Computed values

CsKAgSbCl6 (F-43m) / PBEsol (remark: doubtful: the cell and its end members may not have kept one structure) / energy of mixing from Cs2AgSbCl6 and K2AgSbCl6 in the Fm-3m structure 0.472 meV/atom